* ZrB2 (P6/mmm), dissolved Ga, rich limits set by the pure elements or spontaneous vacancies, ignoring other compounds: optB86b-vdW on r2SCAN geometries (remark: not checked against measurements; may not be converged with the cell's size; this route is in doubt) Zr-rich equilibrium activation enthalpy of interstitial diffusion, with its most stable site as the zero of energy 10.99 eV, B-rich equilibrium activation enthalpy of interstitial diffusion, with its most stable site as the zero of energy 10.32 eV
* Ta2C (P-3m1), dissolved Cd, rich limits set by the pure elements or spontaneous vacancies, ignoring other compounds: RPBE on r2SCAN geometries (remark: not checked against measurements) Ta-rich equilibrium activation enthalpy of interstitial diffusion, with its most stable site as the zero of energy 8.03 eV, C-rich equilibrium activation enthalpy of interstitial diffusion, with its most stable site as the zero of energy 9.02 eV
* tetragonal MoSi₂ (I4/mmm, #139), magnesium impurity atoms dissolved, rich limits set by the pure elements or spontaneous vacancies, ignoring other compounds: optB86b-vdW on r2SCAN geometries (remark: not checked against measurements; may not be converged with the cell's size; this route is in doubt) Mo-rich equilibrium activation enthalpy of interstitial diffusion, with its most stable site as the zero of energy 6.93 eV, Si-rich equilibrium activation enthalpy of interstitial diffusion, with its most stable site as the zero of energy 6.24 eV
* hexagonal VN (P-6m2, #187), silver impurity atoms dissolved, rich limits set by the pure elements or spontaneous vacancies, ignoring other compounds: r2SCAN (remark: not checked against measurements; this route is in doubt) V-rich equilibrium activation enthalpy of interstitial diffusion, with its most stable site as the zero of energy 9.57 eV, N-rich equilibrium activation enthalpy of interstitial diffusion, with its most stable site as the zero of energy 12.28 eV
* TiSi2 (Cmcm), dissolved Zn, rich limits set by the pure elements or spontaneous vacancies, ignoring other compounds: PBEsol on r2SCAN geometries (remark: not checked against measurements) Ti-rich equilibrium activation enthalpy of interstitial diffusion, with its most stable site as the zero of energy 6.00 eV, Si-rich equilibrium activation enthalpy of interstitial diffusion, with its most stable site as the zero of energy 4.99 eV
* hexagonal TiB₂ (P6/mmm, #191), tantalum impurity atoms dissolved, rich limits set by the pure elements or spontaneous vacancies, ignoring other compounds: RPBE on r2SCAN geometries (remark: not checked against measurements; may not be converged with the cell's size; this route is in doubt) Ti-rich equilibrium activation enthalpy of interstitial diffusion, with its most stable site as the zero of energy 14.05 eV, B-rich equilibrium activation enthalpy of interstitial diffusion, with its most stable site as the zero of energy 17.15 eV
* tetragonal Ta (P4₂/mnm, #136), iridium impurity atoms dissolved: PBEsol on r2SCAN geometries (remark: the same calculation in r2SCAN missed its lab check) equilibrium activation enthalpy of interstitial diffusion, with its most stable site as the zero of energy 4.52 eV
* hexagonal MoC (P-6m2, #187), cadmium impurity atoms dissolved, rich limits set by the pure elements or spontaneous vacancies, ignoring other compounds: r2SCAN (remark: not checked against measurements) Mo-rich equilibrium activation enthalpy of interstitial diffusion, with its most stable site as the zero of energy 8.67 eV, C-rich equilibrium activation enthalpy of interstitial diffusion, with its most stable site as the zero of energy 9.10 eV